Simulation summary

We ran MS-B86bl on a (101)-oriented slab of ScZrSe (about 10 Å thick (on the ordered crystal's own axes), with Y for the outermost Sc) and found that its D(E) averaged from about 0.2 eV below to about 0.2 eV above E_F is 0.853 states/eV per atom. We ran PBEsol on a (10-10)-oriented rhombohedral Y4AuCu2Zn surface (space group R-3m) (4.3 Å film) and found that its D(E) averaged from about 0.2 eV below to about 0.2 eV above E_F is 1.203 states/eV per atom. When a (10-10)-oriented slab of YCuPb (about 8 Å thick, with Ni for the outermost Cu) is calculated with r²SCAN, the D(E) averaged from about 0.2 eV below to about 0.2 eV above E_F is 0.682 states/eV per atom. We ran r²SCAN+SOC on a (11-20)-oriented rhombohedral BaCu2In surface (space group R-3m) (4.5 Å film) and found that its D(E) averaged from about 0.2 eV below to about 0.2 eV above E_F is 0.862 states/eV per atom. When the (100) surface of LaAg5Zn7 (space group C2) (9.1 Å film) is calculated with PBEsol, the D(E) averaged from about 0.2 eV below to about 0.2 eV above E_F is 0.401 states/eV per atom. When a (100)-oriented orthorhombic LaRu2GeN surface (space group Cmcm) (7.9 Å film) is calculated with PBEsol, the D(E) averaged from about 0.2 eV below to about 0.2 eV above E_F is 0.761 states/eV per atom. When a (100)-oriented slab of Co3Ga (about 7 Å thick, with Al for the outermost Ga) is calculated with r²SCAN, the D(E) averaged from about 0.2 eV below to about 0.2 eV above E_F is 0.503 states/eV per atom, the degree of spin polarisation around E_F is -30.96 % and the largest local magnetic moment (spin contribution) is 1.931 Bohr magnetons. We ran PBEsol on the (11-20) surface of TaW3N4 (space group P-6m2) (7.2 Å film) and found that its D(E) averaged from about 0.2 eV below to about 0.2 eV above E_F is 0.490 states/eV per atom.